DFT results

intermetallic YFeGa3 [Pm-3m, #221] by r2SCAN -> states at the Fermi level per eV per atom of its element (Y 4d) 0.31, states at the Fermi level per eV per atom of its element (Fe 3d) 1.11, states at the Fermi level per eV per atom of its element (Ga 4s) 0.035, states at the Fermi level per eV per atom of its element (Ga 4p) 0.18
AgAlI4 (silver aluminum iodide) [I-4, #82] by r2SCAN+rVV10 -> electron effective mass 0.37 m_e
C5H12F5N2P [Cc, #9] by r2SCAN+rVV10 -> formation energy -0.79 eV/atom
Rb2AlBS4 [Fddd] by r2SCAN+rVV10 -> volume 25.6 Å³/atom